{"compound": "PbTcO3", "space_group": "P31c", "system": "(10-10) surface", "method": "the study of adsorption in HSE06 (starting from r2SCAN's structures)", "H2O adsorption energy (HSE06) [eV]": -0.80}
{"compound": "Ti5WO13", "space_group": "P2/m", "system": "(001) surface", "method": "the study of adsorption in HSE06 (starting from r2SCAN's structures)", "H2O adsorption energy (HSE06) [eV]": -0.52}
{"compound": "CuReO4(111) surface", "space_group": "Fd-3m, #227", "method": "the study of adsorption in HSE06 (starting from r2SCAN's structures)", "H2O adsorption energy (HSE06) [eV]": -0.24, "NH3 adsorption energy (HSE06) [eV]": -0.51, "E_ads(H2O) − E_ads(NH3) (HSE06) [eV]": 0.27}